Simulation summary

[r2SCAN+U] CoBa2TeO6 (C2/m, no. 12): electron effective mass along a direction 4° from the reciprocal axis c* = 0.61 m_0, electron effective mass perpendicular to that direction = 0.42 m_0
[r2SCAN] ordered Sr0.5Ca0.5CO3 (C2/c, no. 15): electron effective mass along a direction 16° from the reciprocal axis c* = 1.3 m_0, me* along b = 2.6 m_0, me* at 16° from a = 2.9 m_0
[r2SCAN+rVV10] WAs2O8 (C2/m): me* along b = 0.42 m_0, electron effective mass along a direction 2° from [10−1] = 5.4 m_0, electron effective mass along a direction 20° from the reciprocal axis c* = 11 m_0
[r2SCAN+rVV10] C5H11Cl2N3 (P21): electron effective mass along [100] = 1.6 m_0, me* along b = 6.9 m_0
[r2SCAN+U] SrCrSnP3O12 (R-3, no. 148): in-plane (ab) electron effective mass = 2.8 m_0, me* along c = 2.0 m_0
[r2SCAN+rVV10] C8HCsN4O2 (P-1, no. 2): electron effective mass along a direction 22° from [1−10] = 7.7 m_0, electron effective mass along a direction 4° from [110] = 22 m_0
[r2SCAN] CrRb2O4 (Pnma, no. 62): electron effective mass along [100] = 5.3 m_0, me* along c = 14 m_0, me* along b = 21 m_0
[r2SCAN+U+rVV10] Mn3CoO8 (R-3m, no. 166): in-plane (ab) electron effective mass = 1.1 m_0, me* along c = 1.6 m_0
[r2SCAN] Cs2Ca3(SO4)4 (P21/c): me* at 19° from a = 0.52 m_0, me* along b = 0.56 m_0, electron effective mass along a direction 19° from the reciprocal axis c* = 0.57 m_0
[r2SCAN+rVV10] RhK4SbCl12 (P4/mmm, no. 123): in-plane (ab) electron effective mass = 0.84 m_0, me* along c = 1.6 m_0
[r2SCAN+rVV10] AsS2 (C2, no. 5): electron effective mass along a direction 10° from the reciprocal axis c* = 0.89 m_0, me* along b = 1.1 m_0, me* at 10° from a = 1.8 m_0
[r2SCAN] YScCmSbO7 (Imma, no. 74): me* along c = 0.50 m_0, electron effective mass along [100] = 0.58 m_0, me* along b = 0.60 m_0
[r2SCAN] ordered ZnSe0.5S0.5 (P-4m2, no. 115): in-plane (ab) electron effective mass = 0.17 m_0, me* along c = 0.17 m_0
[r2SCAN] La2GeMoO8 (I-4): in-plane (ab) electron effective mass = 2.6 m_0
[r2SCAN+rVV10] C21H21ClO3Sn (R3): in-plane (ab) electron effective mass = 1.8 m_0, me* along c = 0.92 m_0
[r2SCAN] AuLiRb2H4 (Fddd, no. 70): electron effective mass along [100] = 0.30 m_0, me* along b = 0.53 m_0, me* along c = 0.59 m_0
[r2SCAN+rVV10] KFrTe5 (Cm, no. 8): electron effective mass along a direction 24° from [101] = 0.093 m_0, electron effective mass along a direction 18° from [10−1] = 2.8 m_0, me* along b = 3.4 m_0
[r2SCAN+U] CoTiTaO6 (P42nm): in-plane (ab) electron effective mass = 1.1 m_0, me* along c = 0.95 m_0
[r2SCAN+U+rVV10] Ti3ICl7 (Cm, no. 8): me* along b = 2.7 m_0, electron effective mass along [100] = 7.0 m_0
[r2SCAN+rVV10] GaLa3Te6 (Cmc21, no. 36): me* along c = 0.49 m_0, electron effective mass along [100] = 0.67 m_0, me* along b = 1.2 m_0
[r2SCAN+rVV10] C2H8N2 (P21/c, no. 14): electron effective mass along a direction 11° from [10−1] = 0.56 m_0, me* along b = 0.58 m_0, electron effective mass along a direction 16° from [101] = 1.4 m_0
[r2SCAN+U] FeInGaF6 (C2): me* along c = 0.42 m_0, me* along b = 0.59 m_0, electron effective mass along [100] = 0.60 m_0
[r2SCAN+rVV10] PdPb2Cl6 (P21/c, no. 14): electron effective mass in a direction tilted 2 degrees from the c axis = 3.3 m_0, me* along b = 4.0 m_0, electron eff. mass (2° off the (100) normal) = 17 m_0
[r2SCAN+rVV10] K2Sc2SnSe6 (C2/m): electron effective mass along [100] = 0.42 m_0, me* along b = 0.47 m_0, effective electron mass along c* = 14 m_0